Simulation summary

HSE gives a H(O) center in rutile germanium dioxide (chemical potentials referenced to the elemental phases) (remark: not checked against measurements) a formation energy ΔEf with the Fermi level at the center of the bandgap of 3.22 eV, a most stable charge state with the Fermi level at midgap of 1 e and an E_f(q = +1, EF = E_VBM) of 1.32 eV.